DFT results

When a neutral Sc vacancy defect (VSc) in PdZrSc2 (P4/mmm, tetragonal) (relative to the pure elements, supercell of 32 atoms) is calculated with PET-OMAD-S (machine-learned potential), the formation energy is 2.3 eV.

We ran BLYP on a neutral Zn vacancy defect (VZn) (site 1 of 2) in Zn2Cd2Mg3O7 (Cm, monoclinic) (relative to the pure elements, supercell of 42 atoms) (remark: doubtful: it includes the strain energy of another functional's geometry) and found that its formation energy is 5.8 eV.

When a neutral P vacancy defect (VP) (site 6 of 8) in Al5In3P8 (R3m, rhombohedral) (relative to the pure elements, supercell of 48 atoms) is calculated with DFT (LDA) (remark: doubtful: it includes the strain energy of another functional's geometry), the formation energy is 4.4 eV.

When a neutral Sn vacancy (site 1 of 2) in La9Co2Sn3 (P-3m1) (28-atom cell, from the pure elements) is calculated with SG4 (remark: doubtful: it includes the strain energy of another functional's geometry), the formation energy is 3.7 eV.